Relaxed structures from a DFT study of S on O's site in HfZrO4 (P-1)

They can include metastable forms and reference structures, such as a clean host or a free molecule. Learned potentials proposed many of the starting structures, and made any amorphous part.

A periodic cell (Hf12O47SZr12, charge +2), relaxed in r2SCAN with forces of up to 0.49 eV/Å left:
72
Lattice="-6.0065 5.1987 -5.2178 -6.0416 -5.2094 -5.2139 -3.3502 0.0228 10.493" pbc="T T T"
O -8.483 -0.772 -7.081
Zr -10.281 0.142 -6.63
Hf -7.391 -2.403 -6.313
Hf -7.401 2.821 -6.298
O -9.112 1.733 -6.082
O -10.903 -1.269 -5.274
O -6.346 -3.898 -5.116
O -11.4 1.271 -5.064
O -6.283 1.256 -5.091
O -8.131 -1.717 -4.433
O -8.13 3.456 -4.397
Hf -4.829 -2.663 -4.172
Hf -9.827 -2.815 -4.098
Hf -4.796 2.336 -4.085
Hf -9.847 2.409 -4.105
Zr -6.986 -0.2 -3.671
Zr -12.033 -0.221 -3.629
O -8.696 0.886 -3.397
O -10.45 -1.353 -2.661
O -5.379 -1.304 -2.698
O -5.307 3.85 -2.686
O -5.634 -3.836 -2.522
O -5.86 1.362 -2.476
O -10.981 1.358 -2.402
O -12.837 -1.025 -1.842
O -7.67 -0.893 -1.761
O -2.514 -0.827 -1.757
O -7.605 4.351 -1.791
Zr -14.529 0.174 -1.46
Zr -9.354 0.247 -1.463
Zr -4.252 0.236 -1.484
Hf -6.458 2.827 -1.061
Hf -6.454 -2.378 -1.047
O -8.152 -3.488 -0.751
O -8.145 1.761 -0.775
O -3.087 1.806 -0.827
O -4.903 -1.272 -0.087
O -10.04 -1.274 -0.027
O -10.379 1.336 0.196
O -5.362 1.291 0.156
S -12.961 0.085 0.603
O -7.208 -1.727 0.844
O -7.19 3.521 0.79
O -12.485 -1.584 0.973
Hf -8.894 -2.858 1.141
Hf -8.862 2.465 1.136
Zr -0.903 -0.222 1.508
Zr -10.79 -0.167 1.637
Zr -6.024 -0.211 1.558
O -2.601 0.905 1.818
O -7.75 -4.319 1.897
O -7.755 0.897 1.873
O -4.438 -1.349 2.537
O -9.452 -1.398 2.604
O -9.58 3.873 2.553
O -10.106 -3.846 2.769
O -10.021 1.378 2.808
O -4.919 1.371 2.767
O -6.69 -0.824 3.542
Zr -3.329 0.23 3.74
Zr -8.391 0.274 3.821
Hf -5.52 2.8 4.147
Hf -5.545 -2.368 4.215
O -7.351 -3.337 4.492
O -7.242 1.766 4.557
O -9.151 -1.24 5.196
O -4.018 -1.232 5.169
O -9.207 3.882 5.167
O -4.475 1.321 5.384
O -6.31 -1.843 6.208
Zr -5.159 -0.186 6.802
O -6.894 0.907 7.07

A periodic cell (Hf12O47SZr12, charge +4), relaxed in r2SCAN with forces of up to 0.27 eV/Å left:
72
Lattice="-6.0065 5.1987 -5.2178 -6.0416 -5.2094 -5.2139 -3.3502 0.0228 10.493" pbc="T T T"
O -8.528 -0.751 -7.171
Zr -10.296 0.125 -6.599
Hf -7.457 -2.348 -6.314
Hf -7.421 2.796 -6.29
O -9.113 1.712 -6.051
O -6.363 -3.863 -5.15
O -10.927 -1.264 -5.247
O -11.421 1.266 -5.065
O -6.264 1.275 -5.094
O -8.18 -1.659 -4.46
O -8.131 3.463 -4.39
Hf -4.859 -2.616 -4.189
Hf -9.845 -2.813 -4.082
Hf -9.836 2.423 -4.105
Hf -4.782 2.36 -4.102
Zr -6.992 -0.168 -3.671
Zr -12.028 -0.127 -3.643
O -8.696 0.897 -3.375
O -5.398 -1.302 -2.708
O -5.263 3.865 -2.712
O -5.528 -3.863 -2.595
O -10.586 -1.36 -2.627
O -5.854 1.386 -2.467
O -10.973 1.371 -2.425
O -7.681 -0.903 -1.767
O -2.516 -0.83 -1.778
O -7.558 4.348 -1.763
Zr -4.257 0.238 -1.49
Zr -9.341 0.25 -1.458
O -12.697 -0.646 -1.306
Hf -6.457 -2.369 -1.055
Hf -6.44 2.808 -1.023
O -3.113 1.818 -0.825
O -8.128 -3.511 -0.736
O -8.14 1.78 -0.744
O -4.904 -1.274 -0.099
O -9.977 -1.3 -0.024
S -12.87 -0.037 0.224
O -10.385 1.307 0.18
O -5.362 1.286 0.172
O -7.18 -1.762 0.845
O -12.406 -1.627 0.872
O -7.155 3.499 0.961
Hf -8.871 -2.854 1.13
Hf -8.86 2.45 1.151
Zr -0.902 -0.228 1.522
Zr -10.761 -0.194 1.624
Zr -6.018 -0.221 1.559
O -2.563 0.937 1.837
O -7.774 0.844 1.855
O -7.797 -4.36 1.959
O -4.425 -1.349 2.543
O -9.451 -1.4 2.61
O -9.589 3.881 2.557
O -10.201 -3.807 2.737
O -4.894 1.33 2.769
O -10.03 1.376 2.796
O -6.713 -0.871 3.557
Zr -8.797 -4.958 3.734
Zr -3.294 0.198 3.735
Zr -8.389 0.281 3.807
Hf -5.508 -2.37 4.198
Hf -5.444 2.7 4.196
O -7.247 -3.556 4.55
O -7.261 1.847 4.455
O -4.018 -1.255 5.175
O -9.172 -1.232 5.181
O -9.237 3.908 5.155
O -4.458 1.299 5.363
O -6.333 -1.883 6.181
Zr -5.205 -0.216 6.774
O -6.92 0.885 7.015

A periodic cell (Hf12O47SZr12, charge -1, atomic moments summing to 0.8 μB), relaxed in r2SCAN with forces of up to 0.23 eV/Å left:
72
Lattice="-6.0065 5.1987 -5.2178 -6.0416 -5.2094 -5.2139 -3.3502 0.0228 10.493" pbc="T T T"
O -8.471 -0.832 -6.998
Zr -10.258 0.179 -6.699
Hf -7.373 -2.407 -6.313
Hf -7.337 2.823 -6.299
O -9.088 1.748 -6.06
O -10.913 -1.273 -5.291
O -6.372 -3.866 -5.109
O -11.393 1.27 -5.068
O -6.267 1.31 -5.09
O -8.119 -1.735 -4.382
O -8.105 3.478 -4.393
Hf -9.823 -2.812 -4.095
Hf -9.833 2.415 -4.128
Zr -6.961 -0.159 -3.68
Zr -12.047 -0.219 -3.648
O -8.685 0.896 -3.41
O -10.457 -1.345 -2.687
O -5.37 -1.302 -2.695
O -5.35 3.765 -2.651
O -5.835 1.338 -2.464
O -10.987 1.378 -2.464
O -5.842 -3.794 -2.448
O -2.509 -0.859 -1.773
O -12.712 -0.81 -1.662
O -7.651 -0.85 -1.749
O -7.602 4.351 -1.749
Zr -9.394 0.241 -1.472
Zr -4.243 0.223 -1.497
Zr -14.456 0.263 -1.384
Hf -6.492 -2.373 -1.041
Hf -6.453 2.804 -1.047
O -8.181 -3.469 -0.764
O -8.178 1.771 -0.791
O -3.084 1.788 -0.829
O -9.927 -1.3 -0.082
O -4.903 -1.268 -0.091
O -10.473 1.278 0.125
O -5.363 1.284 0.151
O -7.189 -1.774 0.89
O -7.178 3.436 0.88
O -12.169 -1.982 0.953
Hf -8.941 2.417 1.119
Hf -8.921 -2.862 1.157
S -13.171 0.484 1.28
Zr -0.847 -0.205 1.539
Zr -10.913 -0.312 1.584
Zr -6.037 -0.2 1.569
O -7.799 -4.405 1.831
O -7.803 0.848 1.79
O -2.611 0.877 1.806
O -4.427 -1.35 2.527
O -9.411 -1.443 2.634
O -9.549 3.869 2.561
O -10.098 1.411 2.748
O -10.109 -3.873 2.779
O -4.91 1.382 2.755
O -6.655 -0.72 3.527
Zr -3.34 0.219 3.731
Zr -8.499 0.271 3.729
O -7.465 -3.176 4.241
Hf -5.617 -2.363 4.164
Hf -5.545 2.809 4.214
O -7.303 1.822 4.433
O -4.011 -1.278 5.16
O -9.204 -1.178 5.182
O -9.152 3.939 5.172
O -4.438 1.246 5.361
O -6.339 -1.768 6.103
Hf -8.183 -2.584 6.3
Hf -7.981 2.404 6.362
Zr -5.125 -0.21 6.796
O -6.92 0.803 7.039

A periodic cell (Hf12O47SZr12, charge +1, atomic moments summing to 0.8 μB), relaxed in r2SCAN with forces of up to 0.24 eV/Å left:
72
Lattice="-6.0065 5.1987 -5.2178 -6.0416 -5.2094 -5.2139 -3.3502 0.0228 10.493" pbc="T T T"
O -8.454 -0.799 -7.013
Zr -10.26 0.157 -6.675
Hf -7.39 -2.41 -6.317
Hf -7.362 2.825 -6.3
O -9.098 1.744 -6.089
O -10.904 -1.273 -5.284
O -6.362 -3.883 -5.113
O -11.391 1.264 -5.07
O -6.26 1.291 -5.098
O -8.113 -1.743 -4.398
O -8.113 3.463 -4.404
Hf -9.827 -2.814 -4.101
Hf -9.842 2.414 -4.127
Zr -6.971 -0.18 -3.681
Zr -12.031 -0.215 -3.638
O -8.688 0.888 -3.417
O -10.447 -1.353 -2.668
O -5.372 -1.307 -2.715
O -5.349 3.787 -2.654
O -5.754 -3.806 -2.489
O -5.842 1.346 -2.476
O -10.976 1.37 -2.444
O -7.648 -0.861 -1.751
O -2.509 -0.847 -1.777
O -7.614 4.35 -1.757
O -12.724 -0.834 -1.675
Zr -9.363 0.247 -1.484
Zr -4.248 0.222 -1.502
Zr -14.473 0.244 -1.406
Hf -6.469 -2.385 -1.056
Hf -6.454 2.811 -1.048
O -8.174 -3.473 -0.767
O -8.176 1.774 -0.784
O -3.09 1.793 -0.84
O -4.901 -1.273 -0.103
O -9.961 -1.289 -0.046
O -5.365 1.281 0.146
O -10.45 1.284 0.153
O -7.178 -1.775 0.883
O -7.166 3.447 0.87
O -12.255 -1.83 0.992
Hf -8.885 -2.879 1.148
Hf -8.903 2.442 1.124
S -13.126 0.301 1.154
Zr -0.891 -0.214 1.534
Zr -10.827 -0.242 1.589
Zr -6.026 -0.203 1.552
O -7.788 -4.407 1.835
O -7.791 0.852 1.822
O -2.619 0.878 1.808
O -4.443 -1.351 2.523
O -9.452 -1.417 2.602
O -9.553 3.853 2.568
O -10.104 -3.865 2.768
O -10.047 1.361 2.777
O -4.921 1.383 2.757
O -6.657 -0.736 3.55
Zr -3.347 0.223 3.736
Zr -8.412 0.282 3.787
Hf -5.605 -2.379 4.176
Hf -5.521 2.822 4.18
O -7.458 -3.197 4.273
O -7.286 1.834 4.468
O -4.022 -1.262 5.167
O -9.177 -1.196 5.177
O -9.165 3.927 5.177
O -4.465 1.292 5.374
O -6.325 -1.852 6.156
Hf -8.2 -2.607 6.283
Hf -8.069 2.383 6.39
Zr -5.133 -0.21 6.799
O -6.907 0.839 7.021

A periodic cell (Hf12O47SZr12, charge +3, atomic moments summing to 0.8 μB), relaxed in r2SCAN with forces of up to 0.21 eV/Å left:
72
Lattice="-6.0065 5.1987 -5.2178 -6.0416 -5.2094 -5.2139 -3.3502 0.0228 10.493" pbc="T T T"
O -8.521 -0.782 -7.113
Zr -10.303 0.134 -6.598
Hf -7.413 -2.392 -6.306
Hf -7.426 2.8 -6.296
O -9.121 1.717 -6.062
O -10.924 -1.274 -5.26
O -6.306 -3.878 -5.141
O -11.416 1.272 -5.052
O -6.271 1.265 -5.093
O -8.141 -1.691 -4.442
O -8.145 3.467 -4.4
Hf -9.837 -2.806 -4.088
Hf -4.853 -2.606 -4.129
Hf -9.853 2.414 -4.103
Hf -4.773 2.365 -4.106
Zr -6.995 -0.17 -3.672
Zr -12.053 -0.197 -3.613
O -8.692 0.9 -3.389
O -10.478 -1.343 -2.653
O -5.388 -1.283 -2.69
O -5.28 3.884 -2.713
O -5.602 -3.829 -2.533
O -5.852 1.392 -2.475
O -10.969 1.377 -2.409
O -7.669 -0.887 -1.766
O -2.529 -0.838 -1.776
O -7.592 4.352 -1.793
O -12.831 -0.933 -1.749
Zr -14.655 0.132 -1.504
Zr -9.351 0.241 -1.466
Zr -4.255 0.252 -1.479
Hf -6.461 -2.368 -1.037
Hf -6.465 2.828 -1.049
O -8.155 1.766 -0.759
O -3.087 1.802 -0.81
O -8.14 -3.493 -0.74
O -4.906 -1.267 -0.085
O -10.008 -1.281 -0.029
O -10.402 1.308 0.194
O -5.368 1.293 0.163
S -13.001 0.215 0.496
O -7.211 -1.723 0.839
O -7.199 3.521 0.837
O -12.421 -1.571 0.891
Hf -8.898 -2.853 1.132
Hf -8.865 2.44 1.141
Zr -0.914 -0.223 1.506
Zr -10.805 -0.207 1.634
Zr -6.023 -0.212 1.559
O -2.581 0.933 1.829
O -7.765 -4.294 1.939
O -7.754 0.886 1.882
O -4.43 -1.333 2.542
O -9.6 3.862 2.543
O -9.467 -1.405 2.61
O -10.146 -3.845 2.76
O -10.037 1.361 2.803
O -4.916 1.367 2.768
O -6.734 -0.909 3.534
Zr -3.317 0.244 3.736
Zr -8.396 0.275 3.819
Hf -5.475 -2.341 4.201
Hf -5.516 2.806 4.158
O -7.24 1.767 4.533
O -7.179 -3.589 4.621
O -9.149 -1.245 5.19
O -4.012 -1.238 5.166
O -9.235 3.876 5.157
O -4.471 1.318 5.373
O -6.34 -1.831 6.169
Zr -5.188 -0.179 6.786
O -6.896 0.924 7.066

A periodic cell (Hf12O47SZr12, charge +3, atomic moments summing to 0.7 μB), relaxed in r2SCAN with forces of up to 0.21 eV/Å left:
72
Lattice="-6.0065 5.1987 -5.2178 -6.0416 -5.2094 -5.2139 -3.3502 0.0228 10.493" pbc="T T T"
O -8.599 -0.788 -7.115
Zr -10.415 0.044 -6.646
Hf -7.468 -2.384 -6.355
O -9.089 1.739 -6.323
O -10.972 -1.325 -5.28
O -6.415 -3.927 -5.164
O -11.341 1.253 -5.098
O -6.227 1.307 -5.093
O -8.104 3.378 -4.464
O -8.14 -1.733 -4.447
Hf -5.029 -2.733 -4.227
Hf -9.843 -2.838 -4.096
Hf -9.868 2.434 -4.091
Zr -6.983 -0.162 -3.708
Zr -12.068 -0.24 -3.642
O -8.715 0.873 -3.48
O -10.478 -1.366 -2.694
O -5.415 -1.334 -2.73
O -5.301 3.852 -2.706
O -5.762 -3.918 -2.572
O -5.833 1.359 -2.491
O -10.974 1.353 -2.436
O -12.79 -0.908 -1.765
O -7.681 -0.894 -1.811
O -7.639 4.276 -1.817
O -2.436 -0.766 -1.712
Zr -9.376 0.2 -1.505
Zr -4.247 0.219 -1.504
Zr -14.49 0.233 -1.447
Hf -6.483 -2.38 -1.082
Hf -6.503 2.759 -1.058
O -8.133 -3.534 -0.765
O -8.203 1.714 -0.767
O -3.13 1.814 -0.848
O -9.985 -1.291 -0.082
O -4.876 -1.31 -0.121
O -5.372 1.251 0.14
O -10.499 1.264 0.205
O -7.199 -1.724 0.784
O -7.243 3.5 0.81
O -12.352 -1.621 0.857
Hf -8.885 -2.831 1.106
Hf -8.885 2.378 1.15
Zr -10.975 -0.284 1.547
Zr -0.965 -0.27 1.502
Zr -6.005 -0.229 1.547
O -2.641 0.853 1.798
O -7.712 -4.252 1.927
O -7.673 0.885 1.856
S -12.294 2.216 2.418
O -9.56 -1.378 2.53
O -4.425 -1.379 2.532
O -9.525 3.858 2.557
O -10.074 -3.836 2.756
O -9.881 1.305 2.818
O -4.916 1.337 2.78
O -6.75 -0.98 3.492
Zr -3.352 0.201 3.748
Zr -8.384 0.242 3.783
Hf -5.572 -2.452 4.197
Hf -5.543 2.829 4.169
Hf -10.544 2.856 4.187
O -7.229 1.745 4.511
O -7.266 -3.596 4.721
O -9.213 -1.242 5.126
O -4.097 -1.29 5.178
O -9.087 3.965 5.189
O -4.435 1.3 5.381
O -6.418 -1.78 6.188
Hf -7.997 2.408 6.378
Zr -5.08 -0.121 6.824
O -6.854 0.88 7.059

A periodic cell (Hf12O47SZr12, charge +5, atomic moments summing to 0.8 μB), relaxed in r2SCAN with forces of up to 0.31 eV/Å left:
72
Lattice="-6.0065 5.1987 -5.2178 -6.0416 -5.2094 -5.2139 -3.3502 0.0228 10.493" pbc="T T T"
O -8.525 -0.752 -7.18
Zr -10.293 0.129 -6.599
Hf -7.473 -2.337 -6.291
Hf -7.412 2.805 -6.279
O -9.093 1.723 -6.065
O -6.367 -3.836 -5.168
O -10.939 -1.261 -5.248
O -11.402 1.273 -5.075
O -6.255 1.316 -5.084
O -8.195 -1.642 -4.457
O -8.098 3.469 -4.4
Hf -4.883 -2.59 -4.174
Hf -9.849 -2.814 -4.081
Hf -9.822 2.432 -4.112
Hf -4.78 2.363 -4.081
Zr -12.023 -0.124 -3.666
Zr -6.998 -0.15 -3.665
O -8.704 0.906 -3.369
O -5.406 -1.295 -2.694
O -5.25 3.87 -2.702
O -5.526 -3.868 -2.607
O -10.604 -1.359 -2.624
O -5.857 1.388 -2.46
O -10.998 1.357 -2.423
O -7.694 -0.906 -1.774
O -2.504 -0.819 -1.783
O -7.556 4.34 -1.768
Zr -9.351 0.237 -1.46
Zr -4.256 0.239 -1.481
O -12.699 -0.665 -1.29
Hf -6.458 -2.362 -1.054
Hf -6.45 2.801 -1.017
O -3.12 1.823 -0.819
O -8.116 -3.525 -0.737
O -8.165 1.774 -0.735
O -4.896 -1.271 -0.095
O -9.978 -1.319 -0.011
S -12.819 -0.075 0.175
O -10.438 1.27 0.186
O -5.37 1.287 0.173
O -7.18 -1.758 0.833
O -12.381 -1.605 0.848
O -7.173 3.505 0.965
Hf -8.866 -2.85 1.101
Hf -8.861 2.442 1.146
Zr -0.896 -0.207 1.536
Zr -6.019 -0.224 1.555
Zr -10.708 -0.207 1.683
O -2.559 0.941 1.839
O -7.779 0.836 1.86
O -7.791 -4.34 1.979
O -4.422 -1.362 2.544
O -9.6 3.886 2.548
O -9.422 -1.406 2.63
O -10.24 -3.781 2.702
O -4.888 1.313 2.759
O -10.012 1.383 2.812
O -6.716 -0.894 3.558
Zr -8.877 -4.922 3.658
Zr -3.288 0.182 3.731
Zr -8.365 0.292 3.827
Hf -5.503 -2.377 4.189
Hf -5.421 2.663 4.187
O -7.249 1.862 4.465
O -7.259 -3.676 4.622
O -4.03 -1.285 5.167
O -9.184 -1.203 5.193
O -9.157 3.991 5.174
O -4.448 1.27 5.35
O -6.358 -1.89 6.152
Zr -5.237 -0.231 6.75
O -6.931 0.883 7.012
